We ran ωB97M-V/SMD//B3LYP-D4 with no outer waters on aqueous [Sr(C3H2O4)(H2O)7] (square antiprismatic, singlet, ligand bound by 1 carboxyl O; ligand, in any protonation state: malonate) and found that its HOMO energy is -9.622 eV, its LUMO energy (may be a diffuse state) is 0.386 eV, its continuum solvation energy is -344.7 kJ/mol and its dipole moment is 32.17 D.
When the bond-breaking step MoF5* → MoF4* + fluorine adatom on molybdenum (110) with a preadsorbed C2H5 density of 3.6 nm⁻² (slab area 1.12 × 10⁻¹⁴ cm² per cell) is calculated with RPBE//rev-vdW-DF2 (remark: the clean surface's value is doubtful), the energy of the transition state less that on the clean surface, both relative to the gas is 0.60 eV.
We ran LDA on r2SCAN+rVV10 geometries on a free-standing (001) film of 6 cation layers cut from monoclinic (P21/c) Hf0.5Zr0.5O2 (Hf and Zr in alternate planes, 2×1 cell, bare, doped with 1 Ca for Hf and 1 O vacancy per 53 Å² cell, dopants in the outermost cation layer at the face with the lower vacuum level before doping) (remark: the same calculation in r2SCAN+rVV10 missed its lab check) and found that its segregation energy from the film's middle (negative if favorable) is -2.226 eV per Ca.
We ran a mean-field microkinetic model on RPBE//rev-vdW-DF2 (worse than guessing on published processes) on the thermal ALD process for Mo5Si3 with MoOCl4 as the first precursor and SiH2Cl2 as the second reactant on Si-terminated Mo5Si3(110) (doses: 10 Pa for 2 s then 100 Pa for 10 s, with 5 s purges) (remark: this model missed its lab check; some by-products' volatility is assumed; saturation is unsure, as dense layers rebuild the surface; etching; that may be false, as this functional puts deposition too far uphill; the amount may depend on the film's assumed reach; etching may be this functional's error) and found that its net Mo growth per cycle (300 °C) is -1.4 atoms/nm², its net Si growth per cycle (300 °C) is -0.86 atoms/nm², its net Mo growth per cycle (400 °C) is -9.4 atoms/nm² and its net Si growth per cycle (400 °C) is -5.6 atoms/nm².
When an extra Ag atom in amorphous GeSe2 (Fermi level at mid-gap) is calculated with HSE06 on r2SCAN geometries (remark: not checked against measurements; a learned potential made the glass; no lower charge was tried; the guest binds to a flaw of the glass in some cells), the most stable charge state is -1 e.
When La(Zr)–H(i) in ZrHfO4 in Pc (polar orthorhombic phase, Hf and Zr in alternate (001) planes, charge +1, spin 1/2, about C1 symmetry, nucleus: O with 1 O at 2.07 Å, 1 Hf at 2.08 Å, 1 Zr at 2.12 Å and 1 La at 2.31 Å, with the most spin) is calculated with PBEsol on HSE06 geometries (remark: a lower, rearranged state exists), the isotropic ¹⁷O hyperfine coupling a is -39.2 MHz, the axial ¹⁷O hyperfine coupling b (A∥ = a + 2b) is -69.5 MHz, the quadrupole coupling eQVzz/h of ¹⁷O is -6.68 MHz and the net spin on the atom (in its Voronoi cell) is 0.434 electrons.
When Si on Ta's site in Ta2AlC in P63/mmc is calculated with optB86b-vdW on r2SCAN geometries (remark: not checked against measurements), the solution energy (against bulk Si and bulk Ta) is 3.63 eV.
We ran r2SCAN molecular dynamics on a knocked-on oxygen atom in Si2N2O (single 18.8 eV recoil event, 200-atom sinoite supercell with a > b > c at 0 K, struck atom 2-fold coordinated by Si, momentum along [-0.18 0.26 1], at 61° to the direction of a bonded atom, initial line of flight passing 1.3 Å from the N atom 2.5 Å ahead) and found that its kinetic energy of the struck atom (at 27.48 fs) is 2.62 eV, its kinetic energy of the struck atom (at 41.64 fs) is 0.64 eV, its kinetic energy of the struck atom (at 63.57 fs) is 0.70 eV, its kinetic energy of the struck atom (at 92.56 fs) is 0.47 eV, its kinetic energy of the struck atom (at 139.1 fs) is 0.57 eV and its kinetic energy of the struck atom (at 208.52 fs) is 0.14 eV.
When the reaction IrCp(CO)2* → Ir(CO)2* + (Cp)* on Ir(211) precovered with 5.5 H per nm² (slab area 1.82 × 10⁻¹⁴ cm² per cell) is calculated with harmonic transition-state theory on r2SCAN+rVV10//rev-vdW-DF2 (remark: the same calculation in rev-vdW-DF2 missed its lab check on clean surfaces' barriers; the saddle is mainly another motion than the bond's breaking; may be too fast, as any rise to the separated fragments isn't counted), the log10 of the reaction probability per collision from the gas (300 °C, if the layer doesn't block it) is 0.0.
We ran PBEsol on the band of the torsion of CH3 bonded to C (mixed with the skeletal bend at N bonded to two C and Si; one mode per cell) at the reacting site before the step O-H* + O-SiH2(NEt2)* → (O)2SiH2* + HNEt2 (earlier: SiH2(NEt2)2 binds at O-H and loses NEt2 as HNEt2) on amorphous InGaZnO4 with 6.9 OH per nm² (1.2 nm² cell) (remark: not checked against measurements; one small patch, and a learned potential made the glass; rough, from few k-points) and found that its infrared intensity (per cell, summed over both in-plane directions) is 7.0 km/mol.
When Tl_Si at the 90° Shockley partial in Si in Fd-3m (Burgers vector 1/6⟨112⟩, line along ⟨110⟩, glide plane (111), core structure: glide set, with the double-period reconstruction, one defect per 15.4 Å of line) is calculated with r²SCAN (remark: not checked against measurements), the transition level above the bulk valence band (0/-1, in the bulk) is 0.11 eV.
When a C atom (bonded to 2 H and 2 C; one of 2 alike) of intact adsorbed 3-hexyne on adsorbate-free Cu (111) facet (surface coverage 0.67 nm⁻²) is calculated with PBEsol ΔSCF on r2SCAN+rVV10 geometries (remark: its lab check passed, but had no case like this), the core-level C 1s binding energy (from the Fermi level, calibrated to one measured line) is 284.64 eV.
When K(Mg) in Zn7MgSe8 in F-43m (ordered alloy, chemical potentials referenced to the elemental phases) is calculated with rev-vdW-DF2 with HSE06 band edges (remark: not converged with the cell's size; not checked against measurements), the formation energy with Fermi level in mid gap is 2.77 eV and the most stable charge with Fermi level in mid gap is -1 e.
When a Ga atom (bonded to 3 Cl, and to O of the surface) of intact adsorbed GaCl3 on α-cristobalite SiO2(101) with 2.4 OSiMe3 and 2.4 OH per nm² (coverage 0.61 per nm²) is calculated with r2SCAN on r2SCAN+rVV10 geometries (remark: one of several forms of this termination), the Bader charge of Ga (ground state) is 1.66 e, the Bader charge of Ga (with the core hole, counting its charge) is 1.97 e and the adsorbate's gain of Bader electrons with the core hole (which overstates the charge transfer) is 0.16.
When the gas-phase proton-transfer reaction HfI4 + PH3 → Hf(PH2)I3 + HI is calculated with transition-state theory with Eckart tunneling on CCSD(T)//ωB97X-D3(BJ) (remark: the same calculation in ωB97M-V missed its lab check on rates; its basis overbinds saddles with such heavy atoms, so the barrier is probably too low), the log10 of the rate constant in cm³ molecule⁻¹ s⁻¹ (100 °C, high-pressure limit) is -32.5, the log10 of the rate constant in cm³ molecule⁻¹ s⁻¹ (200 °C, high-pressure limit) is -28.3, the log10 of the rate constant in cm³ molecule⁻¹ s⁻¹ (300 °C, high-pressure limit) is -25.5 and the log10 of the rate constant in cm³ molecule⁻¹ s⁻¹ (400 °C, high-pressure limit) is -23.5.
We ran binary-encounter-Bethe (BEB) theory on Hartree-Fock orbitals with an ωB97M-V threshold on gaseous Ge(OH)(dmamp) (name: (1-dimethylamino-2-methyl-2-propoxo)(hydroxo)germanium) (remark: this method missed its lab check) and found that its peak total electron-impact ionization cross section is 23.5 Å².
When the aqueous oxidation of the Si-Si bond of SiF3-SiH2PH2 (a cluster model of phosphorus-doped silicon) by peracetic acid (explicit solvation by 3 extra waters, 1 molar etchant, oxidation in more than one elementary step) is calculated with r2SCAN-D4/SMD//B3LYP-D4 (remark: this method missed its lab check; the change with temperature is unreliable), the log10 of the Eyring rate per bond in s⁻¹ (80 °C, 1 mol/L of etchant) is 7.6.
We ran HSE06 on an N atom (bonded to 2 Si at 1.63 to 1.65 Å with an angle of 133°; 2.9 Å from the defect's centre; 0.3 Å into the amorphous Si3N4 from the interface) at interstitial H (charge +1; 2.2 Å into the Si from the interface) in a stack of Si(001)–Si3N4 interface (remark: one small model of the interface) and found that its intrinsic-atomic-orbital (IAO) charge of N (ground state) is -1.10 e.
We ran transition-state theory with Eckart tunneling on r2SCAN-D4//ωB97X-D3(BJ) on the abstraction reaction Zn(C2H5)2 + NH2 → Zn(CH3CH)(C2H5) + NH3 in the gas phase and found that its log10 of the rate constant in cm³ molecule⁻¹ s⁻¹ (100 °C, high-pressure limit) is -12.7, its log10 of the rate constant in cm³ molecule⁻¹ s⁻¹ (200 °C, high-pressure limit) is -12.6, its log10 of the rate constant in cm³ molecule⁻¹ s⁻¹ (300 °C, high-pressure limit) is -12.6 and its log10 of the rate constant in cm³ molecule⁻¹ s⁻¹ (400 °C, high-pressure limit) is -12.5.
We ran r2SCAN ΔSCF on HSE06 geometries on an O atom (bonded to 2 Si at 1.64 to 1.65 Å with an angle of 139°; 2.3 Å from the defect's centre; 2.6 Å into the amorphous SiO2 from the interface at the Ga face (0001) of GaN) at an O vacancy (charge 0; 0.7 Å into the amorphous SiO2 from the interface at the Ga face (0001) of GaN) in a stack of SiO2/GaN system (polar GaN orientations) (remark: atoms' shifts narrowly missed their lab check; one small model of the interface) and found that its core-level O 1s binding-energy shift (relative to the same atom without the defect) is -0.23 eV.
We ran PBEsol ΔSCF on HSE06 geometries on an N atom (bonded to 3 Ga at 1.90 to 1.92 Å and 1 Hf at 2.61 Å; 0.0 Å from the defect's centre; 0.9 Å into the GaN from the interface at the N face (000-1) of GaN) at an N dangling bond (backed by three Ga) (charge -1; 0.9 Å into the GaN from the interface at the N face (000-1) of GaN) in a stack of HfO2 film on the GaN(0001) substrate (remark: atoms' shifts narrowly missed their lab check; one small model of the interface) and found that its core-level N 1s binding-energy shift (relative to the same atom without the defect) is -1.68 eV, its initial-state part of the N 1s shift (relative to the same atom without the defect) is -1.20 eV and its final-state (screening) part of the N 1s shift (relative to the same atom without the defect) is -0.48 eV.
When an O atom (bonded to 1 In, 1 Ga and 1 Zn; 3.46 Å from the defect) at an O vacancy (charge +2; the missing O was bonded to 1 In, 2 Ga and 1 Zn; nearest metals In at 2.3 Å, Ga at 2.3 Å, Ga at 2.4 Å, Zn at 2.9 Å and Ga at 3.0 Å) in a-In–Ga–Zn–O with cation ratio In:Ga:Zn = 3:2:1 is calculated with LAK on r2SCAN geometries (remark: such values missed their lab check; a learned potential made the glass; the sign means little, as η is near 1), the quadrupole coupling C_Q of ¹⁷O is 3.94 MHz.
When C49-TiSi2(021), Si-terminated, with one Si at 0.3 Å depth replaced by Pt (b the longest axis and a the shortest) is calculated with r2SCAN+rVV10 on rescaled rev-vdW-DF2 geometries (remark: the same calculation in rev-vdW-DF2 missed its lab check on pure metals; the real surface would probably be partly covered by its own adatoms), the substitution energy (Pt taken from solid Pt, Si returned to solid Si) is -0.49 eV and the segregation energy (from the like site 5.1 Å deep, negative if this site is favored) is -0.19 eV.
When 4H-SiC (P63mc) at a substitutional S doping level of 7.6×10²⁰/cm³ (1.56% of C lattice sites) (supercell with periodic neutral dopants, hexagonal site, 4 nearest-neighbour Si, lattice vectors of the undoped host (r2SCAN), site symmetry m, scalar-relativistic (no SOC)) is calculated with TASK on r2SCAN geometries (remark: not checked against measurements; another form is close in energy, and other methods may prefer it), the shift on doping of the lowest level into which the conduction band edge splits is -1.056 eV, the spectral weight of the lowest level into which the conduction band edge splits is 13 %, the shift on doping of the second-lowest level into which the conduction band edge splits is -0.030 eV and the spectral weight of the second-lowest level into which the conduction band edge splits is 78 %.
When SiF3–N(CH3)SiH3 + H3O⁺(aq) (Si–N acid hydrolysis, SiCN cluster model) (extra explicit waters: 3, etchant: 1 M, mechanism: associative) is calculated with ωB97M-V/C-PCM//B3LYP-D4 (remark: this method missed its lab check), the Gibbs energy of the reactant complex relative to the separated reactants (25 °C) is 41.5 kJ/mol, the Gibbs energy of the first intermediate relative to the separated reactants (adduct, 25 °C) is 72.2 kJ/mol, the Gibbs energy of the second transition state relative to the separated reactants (H transfer, 25 °C) is 74.0 kJ/mol, the Gibbs energy of the second intermediate relative to the separated reactants (adduct, 25 °C) is 21.7 kJ/mol, the Gibbs energy of the third intermediate relative to the separated reactants (adduct, 25 °C) is 11.3 kJ/mol and the Gibbs energy of the product complex relative to the separated reactants (25 °C) is -38.5 kJ/mol.
We ran r2SCAN ΔSCF on r2SCAN+rVV10 geometries on a surface Ga atom (bonded to H and 3 O; 0.1 Å above the adsorbate-free surface's top heavy atom) beside the adsorbed product of the step H2 → H* + H* (H2 dissociates at a bond to H) on clean β-Ga2O3(010) surface (surface coverage 0.73 nm⁻²) (remark: its lab check passed, but had no case like this; the surface is metastable, as it has a lower form; the product may have lower forms) and found that its core-level Ga 2p3/2 binding-energy shift (relative to the substrate's own line) is 0.09 eV, its initial-state part of the Ga 2p3/2 shift (relative to the substrate's own line) is 0.07 eV and its final-state (screening) part of the Ga 2p3/2 shift (relative to the substrate's own line) is 0.02 eV.
When gallium substituting for hafnium near the interface of amorphous HfO2 on amorphous InGa3Zn2O8 (a-HfO2 side, 1.9 Å from interface 1, site with 6 O nearest neighbors) is calculated with TASK (remark: one site in one model; involves a charge at which the stack's own anions bond to each other; not converged with the cell's size; the same calculation in HSE06 missed its lab check), the effective correlation energy U (charge 0) is -0.24 eV.
When Mn(Ga)–Vac(Ga) in wurtzite GaN (charge 0, spin 5/2, about Cs symmetry, nucleus: N with 1 Mn at 1.72 Å and 2 Ga at 1.95 Å, 1.72 Å from the atom with the most spin) is calculated with HSE06 (remark: may be spin-contaminated), the principal ¹⁴N hyperfine value (smallest in size) is -0.84 MHz, the principal ¹⁴N hyperfine value (middle in size) is -5.25 MHz, the principal ¹⁴N hyperfine value (largest in size) is -9.94 MHz and the core-polarization part of the isotropic ¹⁴N hyperfine coupling is 3.76 MHz.
When the reaction Si-O + HBr → Si-Br + H-O of one molecule with one Si-O bond in amorphous SiO2 containing one OH for every six silicon atoms (simulated as Si36O75H6) (single site chosen for a low-energy product: bond length 1.61 Å, Si under attack with 4 O neighbors, departing O with 2 Si neighbors and a bond angle of 141°) is calculated with r2SCAN+rVV10 (remark: the glass is a bond-switching model), the zero-point correction to the energy of the molecule beside the bond before it reacts (relative to the free gas and the empty glass) is 0.05 eV and the zero-point correction to the reaction energy (from the free gas and the empty glass) is 0.14 eV.
We ran ωB97M-V/SMD//B3LYP-D4 with no outer waters on ligand substitution in water (C3H2O4²⁻ + [Mo(H2O)6]³⁺ ⇌ [Mo(C3H2O4)(H2O)4]⁺ + 2 H2O) (ligand, in any protonation state: malonate) (remark: this method missed its lab check; the method's mean absolute error on like measurements is 9.3 log units) and found that its log10 of the binding constant at 25 °C is 24.0 and its standard Gibbs energy of reaction at 25 °C is -136.9 kJ/mol.
When one Ga atom on free-standing monolayer 1H-MoSe2 with O in place of one Se of the upper face is calculated with rev-vdW-DF2 on r2SCAN+rVV10 geometries (remark: the same calculation in r2SCAN+rVV10 missed its lab check), the binding energy (at its deepest site, against the free atom, positive if bound) is 1.68 eV, the energy relative to the free atom (at the transition state for passing through) is 2.15 eV, the energy relative to an adatom on the pristine sheet (at its deepest site) is -0.55 eV and the energy relative to an adatom on the pristine sheet (at the transition state for passing through) is 3.28 eV.
When a surface O atom (bonded to 4 Zn; 0.2 Å below the adsorbate-free surface's top heavy atom; one of 2 alike) beside reacted MoO2Cl2 (split into ClMoO2 (on O and Zn) and Cl (on Zn)) on pristine wurtzite ZnO(10-10) (surface coverage 0.75 nm⁻²) is calculated with r2SCAN on r2SCAN+rVV10 geometries (remark: other products may be lower), the Bader charge of O (ground state) is -1.27 e, the Bader charge of O (with the core hole, counting its charge) is -0.80 e and the range of the initial-state O 1s shifts over the like atoms (highest less lowest) is 0.12 eV.